Simulation summary

PET-OMat-S+D3(BJ) (machine-learned potential) predicts that ZnCd2Se3 (P3m1) has a volume of 27 Å³ per atom.
r2SCAN predicts that B2GaAl2N5 (I-4m2) has a volume of 9 Å³ per atom.
AM05 predicts that Zn4Si (Im-3m) has a volume of 17 Å³ per atom.
HSE03 predicts that Cu3AlNi2O6 (C2/m) has a volume of 10 Å³ per atom.
CHGNet 0.3.0 (machine-learned potential) gives stannic sulfide (SnS2) (Fd-3m) (-3.6% [001] uniaxial strain) a volume of 25 Å³ per atom.
MACE-MPA-0 (machine-learned potential) gives SrPdH6 (R-3m) (-1.5% [0001] uniaxial strain) a volume of 10 Å³ per atom.
r2SCAN predicts that Ga4C3 (R-3m) ((0001)-plane biaxial strain: -0.8%) has a volume of 12 Å³ per atom.
PBEsol gives Cd3Mg2S3Se2 (R3m) a volume of 25 Å³ per atom.